Computed values

non-crystalline InGaZnO4, O atom (bonded to 2 Ga and 1 Zn; 3.47 Å from the defect) at interstitial H (charge -1; as H on metal; nearest metals Zn at 1.7 Å, Ga at 1.7 Å, Ga at 3.1 Å, In at 3.4 Å and In at 3.4 Å) by LAK on r2SCAN geometries (remark: such values missed their lab check; a learned potential made the glass; usually not the lowest form at this charge; includes a lasting rearrangement of the glass) -> NQCC C_Q for ¹⁷O 4.41 MHz